Calculated properties

Within r²SCAN on r²SCAN+rVV10 geometries, an unsupported (001) nanosheet comprising 6 cationic layers of antipolar Pbca-ZrO₂ (indices based on a 10.1 × 5.3 × 5.1 Å unit cell, no adsorbates, 2 Al_Zr + 1 V_O per 53 Å² cell, dopants at the slab center) (remark: not checked against measurements; the doped film is only metastable; includes a rearrangement of a face) is found to have an Al solution energy referenced to α-Al2O3 and m-ZrO₂ of 1.218 eV per Al and a vacuum-level step change abs(ΔE_vac(doped) − ΔE_vac(undoped)) of 0.35 eV.